DFT results

Within HSE06, a (010) slab of In3Ga2PAs4 (#8) (6.2 Å thick) is found to have an average nearest-neighbor distance ⟨d_NN⟩ of 2.474 Å, a slab thickness between the outermost nuclei of 4.775 Å and a shortest interatomic distance d_min of 2.323 Å.